Formula & Symmetry & System & Theory & Remark & Result \\
\hline
an extra Rh atom in amorphous sp²-bonded BN & - & mean over cells' lowest sites & r²SCAN+rVV10 on r²SCAN geometries & not checked against measurements; the glass is a bond-switching model; the guest binds to a flaw of the glass in some cells & transition level above valence band (+1/0) 0.71 eV; transition level above valence band (0/-1) 1.45 eV \\
non-crystalline Ga-Zn oxide of metal composition Ga:Zn = 1:1 & - & O atom (of a hydroxyl; neighbours Ga at 1.85 Å (which has 4 O), Zn at 1.97 Å (4 O); H at 0.984 Å; 0.98 Å from the defect) at interstitial H (charge +1; as a hydroxyl; nearest metals Ga at 2.4 Å, Zn at 2.5 Å, Ga at 2.6 Å, Zn at 3.1 Å and Zn at 3.1 Å) & r²SCAN ΔSCF & a learned potential made the glass; includes a lasting rearrangement of the glass; without the cell's charged background, about 0.2 eV higher per unit of positive charge & core-level O 1s binding-energy shift (relative to its element's mean in the defect-free film) 1.21 eV \\
alpha-quartz silicon(IV) oxide & - & point defect Pt_i & G0W0 from r²SCAN + r²SCAN relaxation energies & a lower state may be missing; spin-orbit coupling matters here, and is left out; less sure for a partly filled d or f shell; an unsure finite-size correction; the host's gap may be too narrow; not converged with the cell's size; not checked against measurements & transition level above valence band (+2/+1) 2.66 eV \\
rutile titanium(IV) oxide & - & point defect Mo_Ti, charge -1, spin 3/2, about D2h symmetry, nucleus: Mo with 6 O at 2.05 to 2.06 Å, part of the defect and with the most spin & PBEsol on HSE06 geometries & - & net spin on the atom (in its Voronoi cell) 1.777 electrons \\
(0001)-oriented β-Si3N4 with 6.0 NH2 and 6.0 NH surface species per nm² & - & band of the symmetric Si-N stretch of NH bonded to two Si (mixed with the rock of SiH3 bonded to N; skeletal bend at SiH3 bonded to N; one mode per cell) at the reacting site after the step N-H* + SiH3(NiPr2) → N-SiH3* + HNiPr2, 1.5 nm² cell & r²SCAN+rVV10 & not checked against measurements; the product may have lower forms & infrared intensity (per cell, field normal to the surface) 11 km/mol \\
zinc-blende gallium monophosphide & No. 216 & Te_P–Zn_Ga, in its lowest form at each charge & DD-r²SCAN & not checked against measurements & relaxation volume (charge 0) 14.1 Å³; slope of the formation energy with tensile biaxial strain in the (001) plane (charge 0) -92 meV/%; slope of the formation energy with tensile strain under uniaxial stress along [110] (charge 0, minimum over orientations) -48 meV/%; slope of the formation energy with tensile strain under uniaxial stress along [110] (charge 0, maximum over orientations) -42 meV/% \\
wurtzite aluminium nitride & No. 186 & Sc_Al–Zr_Al, charge 0, spin 1/2, about C1 symmetry, nucleus: Sc with 4 N at 2.05 to 2.10 Å, part of the defect, 3.02 Å from the atom with the most spin & HSE06 & not checked against measurements; the sign means little, as η is near 1 & quadrupole coupling eQVzz/h of ⁴⁵Sc 15.3 MHz; field-gradient asymmetry η 0.91 \\
bare MgO(100) surface & - & one impact of a neutral 50 eV Ar atom, incident along the normal, aimed at a point 0.1 Å from the highest Mg atom, on a line that passes 0.10 Å from Mg at the top and 0.09 Å from O 2.1 Å below the top, slab at 0 K, depths below the host's highest atom, negative above it & r²SCAN molecular dynamics & one trajectory, not a mean & kinetic energy of the slab (at 242.7 fs) 14.51 eV; kinetic energy of the slab (at 325.7 fs) 11.92 eV \\
amorphous In2O3 & - & In atom (neighbours O at 2.11, 2.15, 2.16, 2.17, 2.18 and 2.32 Å; nearest metal In at 2.95 Å; 2.38 Å from the defect) at interstitial H (charge +1; as a hydroxyl; nearest metals In at 2.4 Å, In at 2.7 Å, In at 2.7 Å, In at 2.8 Å and In at 2.8 Å) & HSE06 ΔSCF on r²SCAN geometries & not checked against measurements; a learned potential made the glass; without the cell's charged background, about 0.2 eV higher per unit of positive charge & core-level In 3d binding-energy shift (relative to its element's mean in the defect-free film) -0.10 eV \\
cubic scandium(III) nitride (ScN) & No. 225 & cleavage along the (110) plane, cut between atomic planes 1.59 Å apart, with Sc and N outermost on both sides & r²SCAN & - & traction (at a rigid opening of 1.4 Å) 25.0 GPa; traction (at a rigid opening of 1.9 Å) 14.5 GPa; traction (at a rigid opening of 2.6 Å) 6.12 GPa; traction (at a rigid opening of 3.6 Å) 1.78 GPa \\
monoclinic arsenic(III) selenide & No. 14 & point defect Ba_As, on the 4e site with 3 Se neighbours at a mean 2.42 Å & r²SCAN+rVV10 with HSE06 band edges & such peaks were too low in GaN; this method missed its lab check on levels & emission peak if radiative (electron capture at charge 0) 0.69 eV \\
gas-phase protolysis Ir(MeCp)(chd) + HBr → Ir(chd)Br + MeCpH & - & MeCpH: 1-methylcyclopentadiene, chd: 1,3-cyclohexadiene & PBE0-D3(BJ)//ωB97X-D3(BJ) & the same calculation in ωB97M-V missed its lab check on transition metals' reaction enthalpies & reaction enthalpy at 298 K 85.3 kJ/mol \\
clean gold (111) surface & - & ordered monolayer of the phosphonic acid C4H11O3P (R-PO(OH)2 → RPO3* + H2, R = butyl), 3.92 molecules per nm², 2 per cell & rev-vdW-DF2 & not checked against measurements; without the herringbone reconstruction & reaction energy per molecule (from the uncoated surface and the gas, negative if favourable) 0.95 eV; reaction energy per area (from the uncoated surface and the gas, negative if favourable) 3.7 eV/nm²; work function of the uncoated surface 5.49 eV \\
gaseous Co(SiH3) & - & name: (silyl)cobalt & G0W0@ωB97X-D3(BJ)//ωB97X-D3(BJ) & not checked against measurements & binding energy of occupied level 7 (counted from the highest, with levels of like energy grouped) 10.7 eV; binding energy of occupied level 8 (counted from the highest, with levels of like energy grouped) 11.8 eV; binding energy of occupied level 9 (counted from the highest, with levels of like energy grouped) 11.8 eV; binding energy of occupied level 10 (counted from the highest, with levels of like energy grouped) 17.0 eV \\
C on O's site with added H near the interface of amorphous HfO2 on amorphous In3GaZn2O8 & - & 6.4 Å into the amorphous In3GaZn2O8 from interface 2 & TASK & one site in one model; a metastable level in HSE06; the glass itself may hold the carrier; the passivant doesn't stay bonded at the defect; includes a wider rearrangement of the stack; the same calculation in HSE06 missed its lab check & transition level above valence band of amorphous In3GaZn2O8 (+6/+5) 0.47 eV \\
alpha-germanium & - & Ga_Ge–Sb_Ge, in its lowest form at each charge & HSE06 & - & lowest principal value of the elastic dipole (positive if it expands the crystal) (charge 0) 5.1 eV; middle principal value of the elastic dipole (positive if it expands the crystal) (charge 0) 5.4 eV; highest principal value of the elastic dipole (positive if it expands the crystal) (charge 0) 5.4 eV \\
one adsorbed Mg atom on an Al(100) substrate & - & - & RPBE & the same calculation in r2SCAN+rVV10 missed its lab check on barriers & hopping diffusion barrier in the easiest direction 0.430 eV; barrier for exchange with a surface atom 0.231 eV \\
hexagonal tantalum(III) nitride (TaN) & No. 189 & Mg diffusing by the vacancy mechanism, on Ta's site, paired with a vacancy of Ta, rich limits set by the pure elements or spontaneous vacancies, ignoring other compounds & optB86b-vdW on r²SCAN geometries & the same calculation in r2SCAN missed its lab check; may not be converged with the cell's size; diffusion in real samples may be far faster & activation energy of diffusion with equilibrium vacancies (Ta-rich) 7.17 eV; activation energy of diffusion with equilibrium vacancies (N-rich) 4.48 eV \\
amorphous Ga-Zn oxide (Ga:Zn = 5:1) & - & O atom (bonded to 2 Ga and 1 Zn; 3.01 Å from the defect) at an O vacancy holding one H (charge +1; as H on metal; the missing O was bonded to 3 Ga; nearest metals Ga at 1.7 Å, Ga at 2.3 Å, Ga at 2.5 Å, Ga at 2.9 Å and Ga at 3.3 Å) & LAK on r²SCAN geometries & such values missed their lab check; a learned potential made the glass & quadrupole coupling C_Q of ¹⁷O 5.11 MHz \\
oxygen vacancy near the a-SiO2/a-InGaZnO4 interface (model 2) & - & 1.8 Å into the amorphous SiO2 from interface 1, total charge 0, reaction: among the atoms of Si-Si + NH3, a step that breaks Si-H and N-H and forms Si-H and N-H & HISS & one path at one site in one model; only one step of a longer route, starting from an intermediate; not checked against measurements & energy of the initial state relative to the neutral site alone and NH3 in the gas -2.40 eV; energy of the final state relative to the neutral site alone and NH3 in the gas -2.40 eV \\
non-crystalline In-Ga oxide of metal composition In:Ga = 2:1 & - & O atom (neighbours Ga at 1.81 Å (which has 4 O), In at 2.05 Å (6 O), In at 2.08 Å (6 O); 3.52 Å from the defect) at an O vacancy (charge +2; the missing O was bonded to 2 In and 1 Ga; nearest metals Ga at 1.9 Å, In at 2.5 Å, In at 2.8 Å, In at 3.2 Å and In at 3.6 Å), 1 eV broadening, energy scale calibrated to ZnO's measured peak & r²SCAN with half a core hole & not checked against measurements; a learned potential made the glass; includes a lasting rearrangement of the glass & peak cross-section of the O K-edge absorption (1st of 2 peaks) 0.89 Mb; peak cross-section of the O K-edge absorption (2nd of 2 peaks) 1.02 Mb \\
pristine Ir(111) & - & band of the symmetric C-H stretch of CH3 bonded to C (the lower in wavenumber of 2 such; one mode per cell) at the reacting site before the step ZnEt* → Zn* + Et* (earlier: ZnEt2 dissociates at its bond to Et), 1.0 nm² cell & rev-vdW-DF2 & not checked against measurements & infrared intensity (per cell, field normal to the surface) 0.2 km/mol \\
amorphous In-Zn oxide (In:Zn = 1:1) & - & O atom (bonded to 1 In and 3 Zn; 3.05 Å from the defect) at interstitial H (charge -1; as H on metal; nearest metals Zn at 1.6 Å, In at 2.0 Å, In at 2.7 Å, Zn at 2.7 Å and Zn at 2.8 Å) & LAK on r²SCAN geometries & such values missed their lab check; a learned potential made the glass; usually not the lowest form at this charge; includes a lasting rearrangement of the glass & quadrupole coupling C_Q of ¹⁷O -1.65 MHz \\
bare rutile GeO2(110) & - & etch step *OH + *OH → *O + H2O(g) (H2O forming from OH and a neighbouring OH; once the site has reacted with 2 HCl), 1.07 nm² cell & rev-vdW-DF2//r²SCAN+rVV10 & not checked against measurements; sensitive to the slab's thickness; the initial surface may have a lower form & reaction energy (to the separated products) 2.95 eV; reaction energy (to the adsorbed products, before desorption) 1.28 eV \\